Computed values

r2SCAN meta-GGA gives a neutral N monovacancy in AcHf2N3 in #71 (N-rich regime) an E_f of 4.11 eV.
r2SCAN meta-GGA predicts that Dy4Sb3Se in #65 has a shear elastic modulus of 44 GPa and a Young modulus of 110 GPa.
r2SCAN meta-GGA predicts that a (01-12)-oriented Ti8C4O3 surface in #166 has a non-dissociative NH3 adsorption energy with the r2SCAN functional of -0.79 eV.
r2SCAN meta-GGA predicts that a (10-1)-oriented Sc3MoN4 surface in #13 has an ionization energy of 2.81 eV.
r2SCAN meta-GGA predicts that Mn2NF in #8 has a density of 4.81 g cm⁻³, an E_coh of 4.32 eV per atom and a D(EF) of 0.034 per eV per atom.
r2SCAN meta-GGA predicts that Y16MnW7O48 in #1 has a density of 6.31 g cm⁻³, an E_hull (compound itself excluded from the hull) of 38 meV per atom and an E_coh of 6.86 eV per atom.
r²SCAN, against HSE06's band edges gives an Au dopant on a Zn site in Zn3BeO4 in #121 a donor transition level below the conduction band minimum of 2.27 eV, an acceptor charge transition level referenced to the VBM of 2.06 eV and a deepest defect level measured from the nearest band edge of 1.33 eV.
optB86b-vdW predicts that CdI2-type platinum(IV) oxide has a density of 10.71 g cm⁻³ and an E_hull (compound itself excluded from the hull) of 45 meV per atom. Measurements on it find a density of 10.2 g/cm³.
r²SCAN+rVV10 gives Ba3MgSn3 in #12 a bulk modulus B of 33 GPa.
r²SCAN+U gives nickel orthotitanate in #227 a density of 5.23 g cm⁻³ and an E_hull (compound itself excluded from the hull) of 3 meV per atom.
r2SCAN meta-GGA predicts that Mo3PdPtN in #198 has a shear elastic modulus of 138 GPa and a Young modulus of 360 GPa.
HSE06 with spin-orbit coupling where it matters, at 300 K predicts that Ag2Al2Te3S in #5 has a HSE06 hole DOS mass of 0.56 mₑ.